H-covered GaN(0001) surface, reaction GaH(g) → GaH* (adsorption of a growth species), 0.75 ML H coverage, 1.05 nm² surface cell; HSE06-D3(BJ)//r2SCAN+rVV10 (remark: not checked against measurements); adsorption energy E(surface + adsorbate) − E(surface) − E(free adsorbate): -2.49 eV
reaction Mo(N(CH3)2)4* + O* → Mo(CH3NCH2)(N(CH3)2)3* + OH* on Mo(111); RPBE//rev-vdW-DF2 (remark: this method puts whole depositions too far uphill); reaction energy with each species adsorbed separately: -0.38 eV
α-cristobalite SiO2(101) with 4.9 single silanols per nm², etch step (*O)2ZrF2 + HF(g) + H2O(g) → (*O)ZrF3···*OH + H2O(g) (HF adding across the Zr-O back bond, with H2O as the proton's relay; once the site has reacted with 1 HF; Zr in place of the reacting Si atom; the site also has a dative bond to *OH), 1.63 nm² cell; r2SCAN+rVV10; vacuum-aligned HOMO level of the starting slab: -8.29 eV; E<sub>LUMO</sub> − E<sub>vac</sub> of the slab before reaction: -2.11 eV; difference in outward supercell dipole between the transition state and the starting surface (TS minus surface): 0.13 e Å
IGZO (InGaZnO<sub>4</sub>) in P2/m, Ga-site Co (CoGa), Ga and Zn ordered in rows, charge +1, spin 3/2, about Cs symmetry, nucleus: Zn with 4 O at 1.97 to 2.01 Å, 3.36 Å from the atom with the most spin, mean of 2 alike; DD-PBE0 on HSE06 geometries (remark: the ground state is unsure; the sign means little, as η is near 1); zinc-67 nuclear quadrupole coupling constant (NQCC): 8.79 MHz
clean Si(001)-2×1, band of the Si-O stretch of OH bonded to Si (mixed with the bend of OH bonded to Si; the lower in wavenumber of 2 such; one mode per cell) at the reacting site after the step H2O(g) → OH* + H* (at the two atoms of one dimer (bare Si and bare Si)), 2.4 nm² cell; r2SCAN+rVV10 (remark: not checked against measurements; this method's intensities are noisy on Si and Ge, and weak ones by twofold or more; the product may have lower forms); absolute IR intensity A per cell (E-field perpendicular to the surface): 84 km/mol
free-standing ZrO<sub>2</sub> slab (parent phase: polar orthorhombic Pca21, orientation: (100), cation layers: 6), c as the polar axis, 1 O removed from each side per 26 Å² cell, 2 F added for every O removed; r2SCAN+rVV10 (remark: not checked against measurements); distance between cation planes 1 and 2, counting inward from the surface (average of top and bottom faces): 2.647 Å; distance between cation planes 2 and 3, counting inward from the surface (average of top and bottom faces): 2.643 Å; distance between cation planes 3 and 4, counting inward from the surface (average of top and bottom faces): 2.641 Å
amorphous In-Ga oxide (In:Ga = 2:1), 12 non-hydroxyl O atoms (those within 4 Å of the defect) at interstitial H (charge +1; as a hydroxyl; nearest metals In at 2.6 Å, In at 2.6 Å, In at 2.9 Å, In at 3.2 Å and Ga at 3.4 Å); r²SCAN (remark: not checked against measurements; a learned potential made the glass; without the cell's charged background, about 0.2 eV higher per unit of positive charge); average initial-state O 1s BE shift vs. the same atoms in the defect-free cell: 0.07 eV
non-crystalline In–Ga–Zn oxide with [In]:[Ga]:[Zn] = 1:4:1, O atom (neighbours Ga at 1.86 Å (which has 4 O), Ga at 1.88 Å (3 O), Zn at 2.12 Å (4 O), Ga at 2.19 Å (5 O); 3.27 Å from the defect) at an O vacancy (charge +1; the missing O was bonded to 1 In and 3 Ga; nearest metals Ga at 1.8 Å, Ga at 2.1 Å, Ga at 2.5 Å, In at 2.5 Å and Ga at 3.2 Å); HSE06 on r2SCAN geometries (remark: a learned potential made the glass; this form is never the stable one in HSE06); s-channel spin population in the atom's projector augmented-wave sphere: 0.004 electrons; p-projected spin density integrated over the atomic PAW sphere: 0.041 electrons
ScF3(100) at its sixfold site, reaction Sc(acac)2* + F* + Hacac(g) → Sc(acac)3* + HF(g) at a top Sc atom (originally bonded to 6 F), 1.62 nm² cell; ωB97M-V//r2SCAN+rVV10 (remark: not checked against measurements; a state may be metastable; crowded by its periodic images); reaction energy of ligand uptake: 0.97 eV
the gas-phase reaction IrHF5 → IrF4 + HF; ωB97M-V//PBE0-D3(BJ) in PySCF (remark: not checked against measurements; a lower saddle may have been missed); enthalpy of activation at 298 K (one step): 63.8 kJ/mol
solution-phase Si-Si bond oxidation of Si(SiH<sub>3</sub>)<sub>3</sub>-SiH<sub>3</sub> (Si cluster model, oxidizer: H<sub>2</sub>O<sub>2</sub>, solvent: water), microsolvated by 3 additional H2O, c(etchant) = 1 mol/L, oxidation in multiple steps; ωB97M-V/SMD//B3LYP-D4 (remark: this method missed its lab check; in ωB97M-V/SMD it lies below a neighboring minimum, so is no barrier from that side); G<sub>rel</sub> of the 1st TS (Si–O formation with 2-fold H transfer, 25 °C, separated reactants as reference): 103.4 kJ/mol
the gas-phase dissociative ionization e⁻ + WCl3(OH) → WCl3⁺ + OH + 2 e⁻; CCSD(T)//ωB97X-D3(BJ) (remark: not checked against measurements; a ground state's spin is unsure); thermochemical onset at 0 K: 12.37 eV
HfO<sub>2</sub> on InGaZn<sub>4</sub>O<sub>7</sub> (both amorphous), O vacancy with added 2 H (charge +4; 1.2 Å into the amorphous InGaZn4O7 from the interface; nearest its centre are O at 1.4 Å, H at 1.7 Å and Zn at 2.0 Å) in a stack; PBEsol on HSE06 geometries (remark: atoms' shifts narrowly missed their lab check; one small model of the interface; includes a wider rearrangement of the stack; the passivant doesn't stay bonded at the defect); initial-state shift in the 1s binding energy of one oxygen atom caused by the defect centered 1.4 Å away: 1.81 eV; initial-state shift in the 2p binding energy of one zinc atom caused by the defect centered 2.0 Å away: 0.52 eV; initial-state shift in the 4f binding energy of one hafnium atom caused by the defect centered 2.4 Å away: 0.67 eV; initial-state shift in the 1s binding energy of one oxygen atom caused by the defect centered 2.4 Å away: 0.80 eV; defect-induced initial-state O 1s binding-energy shift for one atom 2.5 Å from the defect center (lower-valued of 2 site types at that distance): 0.03 eV; defect-induced O 1s XPS binding energy shift in the initial-state approximation for the one atom of the higher-valued of 2 types located 2.5 Å from the center of the defect: 0.69 eV
non-crystalline In–Ga–Zn oxide with [In]:[Ga]:[Zn] = 2:2:1, O atom (bonded to 1 In, 1 Ga and 2 Zn; 3.65 Å from the defect) at interstitial H (charge +1; as a hydroxyl; nearest metals Zn at 2.5 Å, Zn at 2.7 Å, Ga at 2.8 Å, In at 2.8 Å and In at 2.9 Å); r²SCAN (remark: such values missed their lab check; a learned potential made the glass); C_Q(¹⁷O): 2.06 MHz; quadrupole asymmetry parameter η: 0.66
ZrCp(NMe2)3 adsorbed on bare Ru(0001), not dissociated, surface concentration 0.99E14 cm-2; rev-vdW-DF2; d<sub>min</sub>(N_ads-Ru_surf): 2.20 Å
reaction HfClBr<sub>2</sub>(g) + e⁻ → HfBr<sub>2</sub>⁺(g) + Cl(g) + 2e⁻; CCSD(T)//ωB97X-D3(BJ) (remark: not checked against measurements); thermochemical onset at 0 K: 12.61 eV